First-principles data

According to optPBE-vdW, tetragonal Ge₂Ni₂PdW (space group P4mm) (+2.25% shear, axes [110] and [001]) has a D(E) averaged from about 0.2 eV below to about 0.2 eV above EF of 0.766 states/eV per atom.